clean CoSi2(111) surface with Si–Co–Si trilayer termination, surface Si atom (bonded to 3 Co and 2 Si, and to F of the adsorbate; level with the adsorbate-free surface's top heavy atom; one of 2 alike) beside intact adsorbed TiF4, coverage 0.91 × 10¹⁴ cm⁻²; r²SCAN+rVV10; shortest bond length Si-Co 2.24 Å; longest bond length Si-Co 2.27 Å; shortest bond length Si-Si 2.55 Å; longest bond length Si-Si 2.57 Å; bond length Si-F (to the adsorbate) 1.75 Å